First-principles data

We ran PBEsol on ReCoB [Pnma, orthorhombic] (remark: not checked against measurements; the lattice has imaginary phonons at 295 K in one or more functionals) and found that its product of bulk resistivity and electron mean free path for current along a, with constant mean free path is 23.4 ×10⁻¹⁶ Ω m², its product of bulk resistivity and electron mean free path for current along b, with constant mean free path is 8.65 ×10⁻¹⁶ Ω m², its ρ₀λ product along c (constant mean free path approximation) is 18.5 ×10⁻¹⁶ Ω m² and its direction-averaged ρ₀λ product (constant mean free path approximation) is 14.1 ×10⁻¹⁶ Ω m².